formula & space group & theory & result \\
\hline
tetragonal Sc$_4$Pt$_3$Al$_{16}$ & P4/mmm & r2SCAN & C$_{11}$ 183 GPa; C$_{12}$ 86.2 GPa; C$_{13}$ 58.6 GPa; C$_{33}$ 209 GPa; C$_{44}$ 44.4 GPa; C$_{66}$ 92.5 GPa \\
monoclinic SnMo$_6$Te$_6$ & C2/m & HSE06 & calculated band gap E$_g$ 0.00 eV \\
monoclinic Ca$_3$In$_2$As$_4$ & C2/c & r2SCAN+rVV10 & electron effective mass along c 0.38 m_0; effective electron mass in the b direction 0.46 m_0; electron effective mass m$_e$* along the a direction 1.1 m_0 \\
monoclinic Bi$_4$Sb$_2$S$_9$ & C2/c & r2SCAN+rVV10 & average Bader volume per Bi atom 24.4 Å^3; average Bader volume per Sb atom 22.8 Å^3; average Bader volume per S atom 30.1 Å^3 \\